DFT results

r2SCAN+rVV10 gives trigonal Mg<sub>2</sub>HgTe<sub>3</sub> (space group P3m1) a bulk elastic modulus of 40 GPa.